DFT results

Crystal; Space group; Theory; Result
SrPuGeO₅; C2/c, no. 15; DFT (r2SCAN); "electron density of states mass 8.1 m_e; effective density of conduction states at 300 K 5.8e+20 per cm³; distance to the next conduction band of its spin 0.16 eV; distance to the conduction bottom of the other spin 1.16 eV; hole mass 4.4 m_e; hole density of states mass 5.2 m_e"
C₁₆H₁₄INO; P2₁, no. 4; r²SCAN+rVV10; "electron density of states mass 4.0 m_e; effective density of conduction states at 300 K 2e+20 per cm³; distance to the next conduction band 0.00 eV; hole mass 16 m_e; hole density of states mass 13 m_e; effective density of valence states at 300 K 1.2e+21 per cm³"
Sr₃Pa₂MgP₆; C2/m, no. 12; r²SCAN+rVV10; "electron density of states mass 1.1 m_e; effective density of conduction states at 300 K 2.7e+19 per cm³; distance to the next conduction band 0.22 eV; hole mass 1.9 m_e; hole density of states mass 6.7 m_e; effective density of valence states at 300 K 4.3e+20 per cm³"
C₉H₁₃Ga; P1̄, no. 2; r²SCAN+rVV10; "electron density of states mass 5.0 m_e; effective density of conduction states at 300 K 2.8e+20 per cm³; distance to the next conduction band 0.53 eV; hole mass 6.1 m_e; hole density of states mass 5.7 m_e; effective density of valence states at 300 K 3.4e+20 per cm³"
FrYS₄; P4/nbm, no. 125; r²SCAN+rVV10; "electron density of states mass 2.2 m_e; effective density of conduction states at 300 K 8.4e+19 per cm³; distance to the next conduction band 0.36 eV; hole mass 0.51 m_e; hole density of states mass 1.3 m_e; effective density of valence states at 300 K 3.8e+19 per cm³"
Sr₂ScO₃I; P4/nmm, no. 129; r²SCAN+rVV10; "electron density of states mass 0.70 m_e; effective density of conduction states at 300 K 1.5e+19 per cm³; distance to the next conduction band 0.11 eV; hole mass 1.1 m_e; hole density of states mass 5.2 m_e; effective density of valence states at 300 K 3e+20 per cm³"
magnesium manganese silicate olivine; -; r²SCAN+U; "electron density of states mass 0.42 m_e; effective density of conduction states at 300 K 6.9e+18 per cm³; distance to the next conduction band of its spin 1.26 eV; hole mass 18 m_e; hole density of states mass 17 m_e; effective density of valence states at 300 K 1.8e+21 per cm³"
Zr₃Pt₃Sb₄; I4̄3d, no. 220; DFT (r2SCAN); "electron density of states mass 1.1 m_e; effective density of conduction states at 300 K 2.7e+19 per cm³; distance to the next conduction band 0.00 eV; hole mass 1.5 m_e; hole density of states mass 9.8 m_e; effective density of valence states at 300 K 7.7e+20 per cm³"
NaLi₂PuBr₈; P1̄, no. 2; r²SCAN+rVV10; "electron density of states mass 22 m_e; effective density of conduction states at 300 K 2.6e+21 per cm³; distance to the next conduction band of its spin 0.08 eV; hole mass 5.2 m_e; hole density of states mass 5.0 m_e; effective density of valence states at 300 K 2.8e+20 per cm³"
BeSb₂; C2/c, no. 15; r²SCAN+rVV10; "electron density of states mass 1.1 m_e; effective density of conduction states at 300 K 2.7e+19 per cm³; distance to the next conduction band 0.06 eV; hole mass 0.23 m_e; hole density of states mass 0.53 m_e; effective density of valence states at 300 K 9.6e+18 per cm³"
BaFe₂Nb₂O₉; Fmm2, no. 42; r²SCAN+U; "electron density of states mass 6.4 m_e; effective density of conduction states at 300 K 4e+20 per cm³; distance to the next conduction band of its spin 0.18 eV; hole mass 2.9 m_e; hole density of states mass 5.0 m_e; effective density of valence states at 300 K 2.8e+20 per cm³"
BiZrNbO₆; P3̄1c, no. 163; DFT (r2SCAN); "electron density of states mass 2.1 m_e; effective density of conduction states at 300 K 7.4e+19 per cm³; distance to the next conduction band 0.34 eV; hole mass 0.60 m_e; hole density of states mass 0.58 m_e; effective density of valence states at 300 K 1.1e+19 per cm³"
V3O7; C2/c; r²SCAN+U; "electron density of states mass 1.2 m_e; effective density of conduction states at 300 K 3.2e+19 per cm³; distance to the next conduction band of its spin 0.00 eV; distance to the conduction bottom of the other spin 0.32 eV; hole mass 22 m_e; hole density of states mass 10 m_e"
CaSn₅Te₆; C2/m, no. 12; r²SCAN+rVV10; "electron density of states mass 0.25 m_e; effective density of conduction states at 300 K 3.2e+18 per cm³; distance to the next conduction band 0.14 eV; hole mass 0.11 m_e; hole density of states mass 0.12 m_e; effective density of valence states at 300 K 1e+18 per cm³"
RbBi(SCN)₄; P2₁2₁2, no. 18; DFT (r2SCAN); "electron density of states mass 3.1 m_e; effective density of conduction states at 300 K 1.4e+20 per cm³; distance to the next conduction band 0.00 eV; hole mass 4.6 m_e; hole density of states mass 9.3 m_e; effective density of valence states at 300 K 7.1e+20 per cm³"
K₅AmO₆; C2/m, no. 12; DFT (r2SCAN); "electron density of states mass 17 m_e; effective density of conduction states at 300 K 1.8e+21 per cm³; distance to the next conduction band of its spin 0.00 eV; distance to the conduction bottom of the other spin 0.93 eV; hole mass 10 m_e; hole density of states mass 6.9 m_e"